Computed values

| compound | symmetry | system | functional | remark | result | experiment |
|---|---|---|---|---|---|---|
| GaZnAu | - | (10-10)-oriented film, film thickness ~12 Å, plane indexed on the ordered lattice | GGA-PBEsol | - | lattice constant a 3.285 Å; lattice constant b 7.205 Å; mean distance to the nearest neighbour 2.633 Å; height between the outermost atoms 10.79 Å | - |
| TiLiO2 | I41/amd, tetragonal | - | GGA-PBE | - | lattice constant a 4.068 Å; lattice constant c 8.500 Å; density 4.099 g/cm³; mean distance to the nearest neighbour 2.034 Å; shortest distance between two atoms 2.034 Å | TiLiO2 (Fm-3m): density 3.8 g/cm³ (powder, cubic, disordered Li and Ti) |
| Al3Ag | C2/m, monoclinic | - | GGA-PBEsol | - | lattice constant a 18.52 Å; lattice constant b 2.921 Å; lattice constant c 4.840 Å; density 4.822 g/cm³; mean distance to the nearest neighbour 2.750 Å; β of the conventional cell 96.66 ° | - |
| Ta3SnS6 | P63/mcm | - | LDA | - | lattice constant a 5.696 Å; lattice constant c 14.37 Å | - |
| ordered MoSe0.75S1.25 | Cm, monoclinic | Sc on the Mo site (site 2 of 4), 25% Sc substitution | PBE+D3(BJ) | - | lattice constant a 25.16 Å; lattice constant b 3.225 Å; lattice constant c 5.736 Å; mean distance from the doped site to its 6 nearest neighbours 2.556 Å; change in volume per atom 4.167 % | - |
| zinc-blende ZnS | F-43m | - | GGA-PBEsol | - | lattice constant a 5.355 Å; density 4.215 g/cm³; mean distance to the nearest neighbour 2.319 Å; shortest distance between two atoms 2.319 Å | a = 5.409 Å (zincblende, pure end member of linear composition fit), density 4.04 g/cm³ (sphalerite, CVD material) |
| Si7C3Ge4 | Imm2, orthorhombic | Ga on the Si site (site 6 of 7), 7.14% Ga substitution | GGA-PBEsol | - | lattice constant a 3.472 Å; lattice constant b 3.558 Å; lattice constant c 35.96 Å; mean distance from the doped site to its 2 nearest neighbours 2.125 Å; change in volume per atom 0.561 % | - |
| Ru2NbSrSi2 | P4mm, tetragonal | W on the Nb site, 1 of 4 replaced | GGA-PBE | - | lattice constant a 4.081 Å; lattice constant c 7.127 Å; mean distance from the doped site to its 9 nearest neighbours 2.785 Å; change in volume per atom -1.428 % | - |
| Al3As2Sb | I-4m2, tetragonal | - | GGA-PBEsol | - | lattice constant a 4.133 Å; lattice constant c 17.52 Å | - |
| InBN2 | P3m1, trigonal | - | GGA-PBE | - | lattice constant a 3.082 Å; lattice constant c 5.221 Å; density 5.941 g/cm³; mean distance to the nearest neighbour 1.714 Å; mean distance from B to its 4 nearest neighbours 1.759 Å | - |
| Sn2GeSiO8 | Imm2, orthorhombic | - | r²SCAN | - | lattice constant a 6.423 Å; lattice constant b 6.461 Å; lattice constant c 5.992 Å | - |
| BCT-zinc monoxide | - | Al on the Zn site, 1 of 16 replaced | GGA-PBEsol | - | lattice constant a 5.528 Å; lattice constant c 3.243 Å; mean distance from the doped site to its 4 nearest neighbours 1.801 Å; change in volume per atom -0.169 % | - |
| In3As2Sb | P3m1, trigonal | Ge on the Sb site, 1 of 4 replaced | r²SCAN | - | lattice constant a 4.380 Å; lattice constant c 10.88 Å; mean distance from the doped site to its 4 nearest neighbours 2.623 Å; change in volume per atom -1.912 % | - |
| WMoSSe3 | P3m1 | Cr substituting for Mo, 1 in 4 | PBE+D3(BJ) | doubtful | lattice constant a 3.235 Å; lattice constant c 12.55 Å; mean distance from the doped site to its 6 nearest neighbours 2.394 Å; change in volume per atom -0.971 % | - |
| AlGa2In2As5 | R3m, rhombohedral | Zn on the Ga site (site 2 of 2), 1 of 8 replaced | GGA-PBE | - | lattice constant a 4.173 Å; lattice constant c 51.50 Å; mean distance from the doped site to its 4 nearest neighbours 2.505 Å; change in volume per atom -0.376 % | - |
| wurtzite boron monophosphide | P63mc, hexagonal | Te on the P site, 1 of 18 replaced | GGA-PBE | - | lattice constant a 3.235 Å; lattice constant c 5.325 Å; mean distance from the doped site to its 4 nearest neighbours 2.200 Å; change in volume per atom 2.547 % | - |